With HSE03, we obtain for 4Hb-tantalum(IV) sulfide (-2.25% biaxial strain in the (11-20) plane, other dimensions held) a calculated band gap of 0.00 eV.

Calculations on Y₂ZnIn [P4/mmm, no. 123] (+2.4% uniaxial strain along [001]) with MACE-MPA-0 (machine-learned potential) yield a strain energy of 1.620 meV per atom and a uniaxial normal stress (compression negative) of 0.850 GPa.

Calculations on CsRbSn₂O₃ [R3̄m, no. 166] (at 6 GPa) with GW (G0W0 from HSE06) yield a calculated minimum direct band gap of 1.737 eV.

Experimentally, HfO2 (phase not stated) has a density of 10.01 g/cm³. With DFT (r2SCAN), we obtain for cotunnite hafnium dioxide a lattice constant a of 5.541 Å, a unit cell dimension b of 3.317 Å, a unit cell dimension c of 6.468 Å, a calculated density of 11.76 g/cm^3, a ⟨d_NN⟩ of 2.138 Å and a minimum first-shell coordination distance d_min of Hf of 2.130 Å.

Calculations on AlB2-type calcium disilicide [P6/mmm, no. 191] (at 10 GPa) with BLYP yield a lowest ω_opt(Γ) (< 0 if imaginary) of -41.97 cm^-1.

Calculations on Li₂HfBr₂I₄ [C2/m, no. 12] with DFT (r2SCAN) (remark: without LO-TO splitting) yield a maximum zone-center phonon frequency (no LO-TO splitting) of 279 cm^-1.

With hybrid DFT (HSE06), we obtain for Ba₂ZnIn [P4/mmm, no. 123] a second-order elastic constant C13 of 14.52 GPa, a second-order elastic constant C33 of 37.04 GPa, a second-order elastic constant C44 of 20.02 GPa, a Voigt-Reuss-Hill Poisson ratio ν_VRH of 0.209, a longitudinal acoustic velocity (polycrystalline average) of 2.912 km s⁻¹ and a transverse sound velocity v_t of the polycrystalline aggregate of 1.765 km s⁻¹.

With r2SCAN+rVV10, we obtain for Ag₂HfBr₅Cl [Cm, no. 8] a mixing enthalpy with respect to P3̄1m Ag₂HfCl₆ and P3̄1m Ag₂HfBr₆ of -0.366 meV per atom.

With hybrid DFT (HSE06), we obtain for TaAgNi2 [I4/mmm] a lowest ω_opt(Γ) (< 0 if imaginary) of 108.6 cm^-1.

With DFT-PBEsol, we obtain for NaLaRuH₆ [F4̄3m, no. 216] (+6.75% shear strain between [001] and [110]) (remark: without LO-TO splitting) a maximum zone-center phonon frequency (no LO-TO splitting) of 1803 cm^-1.

With PET-OMat-S (machine-learned potential), we obtain for Cu₃PtNi₂ [P3m1, no. 156] a second-order elastic constant C44 of 54.30 GPa, a Voigt-Reuss-Hill Poisson ratio ν_VRH of 0.324, a longitudinal acoustic velocity (polycrystalline average) of 4.883 km s⁻¹, a transverse sound velocity v_t of the polycrystalline aggregate of 2.490 km s⁻¹ and a Debye temperature Θ_D from the average sound velocity of 359.7 K.

Calculations on LaTiSi₃ [P6₃/mmc, no. 194] with DFT (r2SCAN) yield a bulk resistivity at room temperature of 23.8 uOhm cm.

With BEEF-vdW, we obtain for Au₂AgAl [Immm, no. 71] (remark: doubtful: it relaxed to a cell whose proportions differ from the given one's by over 8%) a N(E) within ~0.2 eV of E_F of 0.273 states/eV per atom, a Fermi velocity averaged over the Fermi surface of 10.36 10⁵ m/s, a direction-averaged Drude plasma frequency of 7.192 eV and a product of resistivity and electron mean free path, averaged over directions of 11.10 10⁻¹⁶ Ω m².

Calculations on Ca2RuH6 [Fm-3m] with QSGW yield a calculated band gap of 4.88 eV.

With LC-ωPBE, we obtain for MgHg₅Se₄Te₂ [P3m1, no. 156] a cell volume per atom of 29.3 Å³/atom.

Calculations on HfTiPd₂W₂ [Imm2, no. 44] (+2.25% uniaxial strain along [010]) with DFT (r2SCAN) (remark: without LO-TO splitting) yield a maximum zone-center phonon frequency (no LO-TO splitting) of 278 cm^-1.

With HSE06+D3(BJ), we obtain for Al2Se5 [C2/m] (-1% uniaxial strain along [010]) a cell volume per atom of 23.1 Å³/atom.

With hybrid DFT (HSE06), we obtain for PbSn₅Se₆ [C2/m, no. 12] (+1.2% shear strain between [001] and [010]) a calculated band gap of 0.00 eV.

With DFT-PBEsol, we obtain for Ba2SrO3 [Immm] a cell volume per atom of 19.4 Å³/atom.

With SevenNet-0 (machine-learned potential), we obtain for MgZn₃Se₂Te₂ [P3m1, no. 156] a formation energy from the elements of -0.67 eV/atom.

With r2SCAN+D3(BJ), we obtain for LiGaO2 [I-42d] (remark: doubtful: it includes the strain energy of another functional's geometry) a formation energy from the elements of -2.16 eV/atom.

Calculations on PtPbBiO₆ [P312, no. 149] with hybrid DFT (HSE06) yield a cell volume per atom of 13.7 Å³/atom.

Calculations on AgBiF₄ [I4₁/amd, no. 141] (+1.6% biaxial strain in the (001) plane) with PBEsol+D3 yield a cell volume per atom of 15.3 Å³/atom.

Calculations on In₂Sb₂Te₃SSe₂ [Pm, no. 6] with SCAN+rVV10 yield a cell volume per atom of 32.1 Å³/atom.

Calculations on BaLa₂Ir [R3m, no. 160] with MACE-MPA-0 (machine-learned potential) yield a lowest ω_opt(Γ) (< 0 if imaginary) of 27.78 cm^-1.

Calculations on CsPbBiCl₆ [P312, no. 149] with PET-MAD-S 1.6 (machine-learned potential) (remark: without LO-TO splitting) yield a maximum zone-center phonon frequency (no LO-TO splitting) of 246 cm^-1.

With DFT-PBEsol, we obtain for YCuSn [P63mc] a lowest ω_opt(Γ) (< 0 if imaginary) of 103.0 cm^-1.

Calculations on zinc silicate phase III (+0.5% biaxial strain in the (010) plane) with DFT-PBEsol yield a strain energy of 0.246 meV per atom and a mean biaxial stress (tension positive) of 0.624 GPa.

Calculations on ZnAu2Sn [Pm] with DFT (r2SCAN) yield a cell volume per atom of 19.6 Å³/atom.

With PBEsol+D3(BJ), we obtain for CaAg₂Te₂ [P3̄m1, no. 164] a directionally averaged hole effective mass (harmonic mean) of 0.230 mₑ.

Calculations on Ag₂ZnSiSSe₃ [Cm, no. 8] with r2SCANh yield a calculated band gap of 1.59 eV.

With DFT (LDA), we obtain for HgZn₃S₄ [Cm, no. 8] a cell volume per atom of 20.3 Å³/atom.